{"formula": "In7GaTe3Se5", "sg": "P3m1", "xc": "HISS", "theoretical widest DOS gap near the Fermi level E_F [eV]": 0.917, "theoretical energy of the lowest unoccupied state relative to the highest occupied state [eV]": 0.917}
{"formula": "Ba2CuBiO6", "sg": "I4/mmm", "case": "neutral Bi vacancy, 40-atom cell", "xc": "HSE06", "remark": "doubtful", "total magnetic moment per cell [μB]": 1}
{"formula": "V4Co3Ru", "sg": "Im-3m", "xc": "PBEsol", "heat of formation [eV/atom]": -0.1}
{"formula": "ZrPtSe4", "sg": "C2/m", "case": "I substituting for Se (next to 3 Pt), 1 in 24", "xc": "OFR2", "remark": "doubtful: it includes the strain energy of another functional's geometry", "substitution energy E_sub [eV]": 0.7}
{"formula": "Mg9InSn2", "sg": "P4/mmm", "case": "neutral H_i, 24-atom cell, from the pure elements", "xc": "AM05", "remark": "doubtful: it includes the strain energy of another functional's geometry", "defect formation enthalpy ΔH_f [eV]": 0.1}
{"formula": "CaPtPdGa2", "sg": "P4/nmm", "case": "neutral v_Ga (5-fold site), 30-atom cell, from the pure elements", "xc": "HSE06", "remark": "doubtful: it includes the strain energy of another functional's geometry", "defect formation enthalpy ΔH_f [eV]": 1.7}
{"formula": "Rh3Al (100) surface", "sg": "I4/mmm", "case": "7.6 Å film", "xc": "LDA", "remark": "doubtful: it includes the strain energy of another functional's geometry", "surface energy γ [J m-2]": 2.8}
{"formula": "TiNi2CuAl2 (010) surface", "sg": "Amm2", "case": "8.5 Å film", "xc": "HISS", "remark": "doubtful: it includes the strain energy of another functional's geometry", "surface energy γ [J m-2]": 1.6}
{"formula": "Ni4ZnAl3", "sg": "P4/mmm", "case": "Ga_Al (site 1 of 2), 1 in 12", "xc": "vdW-DF3-opt2", "N(E) within ~0.4 eV of E_F [states/eV per atom]": 0.466}
{"formula": "Pt2CuGa", "sg": "P4/mmm", "case": "neutral v_Ga, 32-atom cell, from the pure elements", "xc": "r2SCAN+SOC", "remark": "doubtful: it includes the strain energy of another functional's geometry", "defect formation enthalpy ΔH_f [eV]": 2.4}
{"formula": "LaRhGe (110) surface", "sg": "I41md", "case": "6.1 Å film", "xc": "rev-vdW-DF2", "work function φ [eV]": 2.6}
{"formula": "WO3", "sg": "P63/mcm", "case": "N_O (next to 1 W), 1 in 18", "xc": "SCAN+rVV10", "theoretical widest DOS gap near the Fermi level E_F [eV]": 0.516, "theoretical energy of the lowest unoccupied state relative to the highest occupied state [eV]": 0.516, "lab value": "undoped WO3 (P21/c): band gap 2.7 eV (indirect)"}
{"formula": "CdHg2ZnTe4", "sg": "P-42m", "case": "B substituting for Zn, 1 in 4", "xc": "r2SCAN", "lattice constant a [Å]": 6.412, "unit-cell edge length c [Å]": 6.436, "mean distance between the dopant and its 4 nearest neighbours [Å]": 2.344, "atomic volume change ΔΩ/Ω_0 [%]": -1.397}
{"formula": "LiBeN", "sg": "P21/c", "xc": "HSE06", "lattice constant a [Å]": 4.508, "unit-cell parameter b [Å]": 4.710, "unit-cell edge length c [Å]": 5.763}
{"formula": "Rh2NiAl3", "sg": "P4/mmm", "xc": "SevenNet-0 (machine-learned potential)", "bulk elastic modulus [GPa]": 177}
{"formula": "La2Pt2Si3Ge", "sg": "Amm2", "xc": "r2SCAN", "V/N [Å³/atom]": 20}
{"formula": "K3Cu3As2", "sg": "R-3m", "case": "neutral v_Cu, 32-atom cell, from the pure elements", "xc": "PET-OMat-S+D3(BJ) (machine-learned potential)", "defect formation enthalpy ΔH_f [eV]": 0.5}
{"formula": "Ir2InO6", "sg": "P-31m", "case": "neutral N_i, 27-atom cell", "xc": "HSE06", "N(E) within ~0.4 eV of E_F [states/eV per atom]": 0.129, "near-E_F spin polarization [%]": -95.26, "total magnetic moment per cell [μB]": 6, "maximum atom-resolved spin moment [μB]": 0.794}
{"formula": "ZrTa2Ir2Ga2 (10-11) surface", "sg": "R-3m", "case": "11.1 Å film", "xc": "HSE06", "work function φ [eV]": 4.5}
{"formula": "La3In2Ge", "sg": "P-3m1", "xc": "PET-MAD-S 1.6 (machine-learned potential)", "lowest ω_opt(Γ) (< 0 if imaginary) [1/cm]": 33.79}
{"formula": "VPd5", "sg": "Cmmm", "xc": "r2SCAN", "lattice constant a [Å]": 3.881, "unit-cell parameter b [Å]": 11.65, "unit-cell edge length c [Å]": 3.891, "mass density [g/cm^3]": 11.01, "average nearest-neighbor distance [Å]": 2.708, "minimum distance between any two atoms [Å]": 2.700}
{"formula": "Rh2CoAl (11-20) surface", "sg": "P3m1", "case": "8.0 Å film", "xc": "PBEsol+DMFT", "highest long-lived on-site d-electron moment in the paramagnetic (PM) phase [μB]": 1.234, "highest instantaneous on-site magnetic moment of the d electrons [μB]": 1.730, "quasiparticle mass enhancement": 2.150}
{"formula": "Co3Ni4Al7", "sg": "Pm", "case": "neutral v_Co (site 2 of 3), 28-atom cell", "xc": "PBEsol", "N(E) within ~0.4 eV of E_F [states/eV per atom]": 0.527}
{"formula": "SrLa2P (11-20) surface", "sg": "R3m", "case": "6.1 Å film", "xc": "PBEsol", "surface energy γ [J m-2]": 0.8}
{"formula": "NiTaO4", "sg": "I41md", "case": "(110) surface, 9.3 Å film", "xc": "HSE06", "theoretical band gap [eV]": 2.1}
{"formula": "Mg3Zn2In", "case": "(110) slab, about 9 Å thick (on the ordered crystal's own axes), with Ag for the outermost Mg", "xc": "PBEsol", "work function φ [eV]": 4.1}
{"formula": "InGa3N2As2", "sg": "Cmm2", "case": "O_N, 1 in 8", "xc": "LDA", "remark": "doubtful: it includes the strain energy of another functional's geometry", "substitution energy E_sub [eV]": -2.4}
{"formula": "RuRhPtAl3 (010) surface", "sg": "Amm2", "case": "6.2 Å film", "xc": "HSEsol", "N(E) within ~0.2 eV of E_F [states/eV per atom]": 0.276}
{"formula": "Sr3As2 (100) surface", "sg": "Immm", "case": "11.4 Å film", "xc": "HSE06", "work function φ [eV]": 3.2}
{"formula": "ScSn2Ge", "sg": "Cmcm", "xc": "HSE06", "remark": "doubtful: it includes the strain energy of another functional's geometry", "energy relative to the composition-weighted average of ScGe3 and ScSn3 in their P63/mmc forms [meV per atom]": -36.71}
{"formula": "Ag2Cu4As2Se3S5", "sg": "Cm", "xc": "r2SCAN", "mass density [g/cm^3]": 5.122, "average nearest-neighbor distance [Å]": 2.316, "lattice constant a [Å]": 10.41, "unit-cell parameter b [Å]": 7.964, "unit-cell edge length c [Å]": 7.956, "conventional-cell β [degrees]": 90.41}
{"formula": "BaSrCuGe (11-20) surface", "sg": "R3m", "case": "10.8 Å film", "xc": "r2SCAN+rVV10", "N(E) within ~0.2 eV of E_F [states/eV per atom]": 0.567}